DFT results

Q: What does TASK give for monoclinic InCu<sub>2</sub>BaSe<sub>3</sub>S (Cm) (-4.5% axial strain in the [010] direction)?
A: The density of electronic states g(E) within roughly 0.2 eV on either side of the Fermi level is 0.424 states/eV per atom.

Task: estimate the HSE12s result for NiAgSn2 (P21/m).
Answer: density of electronic states g(E) within roughly 0.2 eV on either side of the Fermi level 0.292 states/eV per atom

Task: estimate the PBEsol result for LuMg2La (Fm-3m).
Answer: density of electronic states g(E) within roughly 0.2 eV on either side of the Fermi level 1.030 states/eV per atom and mean carrier speed at the Fermi energy 3.213 10⁵ m/s

Q: What does TM give for hexagonal tungsten zirconium nitride (W<sub>2</sub>Zr<sub>3</sub>N<sub>5</sub>) (P-6m2)?
A: The density of electronic states g(E) within roughly 0.2 eV on either side of the Fermi level is 0.256 states/eV per atom.

Task: estimate the PBEsol result for tetragonal intermetallic Co<sub>3</sub>Ga<sub>2</sub> (P4/mmm) (remark: doubtful).
Answer: density of electronic states g(E) within roughly 0.2 eV on either side of the Fermi level 0.766 states/eV per atom and spin polarization around the Fermi energy -28.32 %

Q: What does LDA give for tetragonal intermetallic Ca<sub>2</sub>Cd<sub>4</sub>Zn<sub>3</sub>Ga (P-4m2) (remark: doubtful)?
A: The density of electronic states g(E) within roughly 0.2 eV on either side of the Fermi level is 0.414 states/eV per atom.

Task: estimate the MN15-L result for MoPt4 (I4/m).
Answer: density of electronic states g(E) within roughly 0.2 eV on either side of the Fermi level 0.830 states/eV per atom

Task: estimate the SCAN result for trigonal Sb<sub>2</sub>Au<sub>2</sub>Sn (P3m1).
Answer: density of electronic states g(E) within roughly 0.2 eV on either side of the Fermi level 0.464 states/eV per atom

Q: What does r²SCAN give for Ag9Cu (P4/m) (+1.5% biaxial strain in the (100) plane)?
A: The density of electronic states g(E) within roughly 0.2 eV on either side of the Fermi level is 0.262 states/eV per atom, the energy relative to the unstrained structure is 2.029 meV/atom and the mean in-plane normal stress in the tension-positive convention is 1.140 GPa.

Q: What does PBEsol give for tetragonal intermetallic MnRh<sub>5</sub>Co<sub>2</sub> (I4/mmm)?
A: The density of electronic states g(E) within roughly 0.2 eV on either side of the Fermi level is 1.415 states/eV per atom, the spin polarization around the Fermi energy is 7.04 %, the isotropic shear modulus μ (Hill approximation) is 143.6 GPa, the Hill Young's modulus E<sub>H</sub> is 359.9 GPa, the c<sub>11</sub> is 379.4 GPa and the c<sub>12</sub> is 180.0 GPa.

Q: What does r²SCAN give for monoclinic Sb<sub>4</sub>SSe<sub>5</sub> (C2/m) (-3.6% biaxial strain in (001), no Poisson relaxation)?
A: The density of electronic states g(E) within roughly 0.2 eV on either side of the Fermi level is 0.134 states/eV per atom, the energy relative to the unstrained structure is 18.84 meV/atom and the mean in-plane normal stress in the tension-positive convention is -3.119 GPa.

Q: What does PBEsol give for cubic intermetallic MgZnPt<sub>6</sub> (Fm-3m) ((111) plane strained biaxially by -0.8%)?
A: The density of electronic states g(E) within roughly 0.2 eV on either side of the Fermi level is 0.858 states/eV per atom, the energy relative to the unstrained structure is 2.594 meV/atom and the mean in-plane normal stress in the tension-positive convention is -3.601 GPa.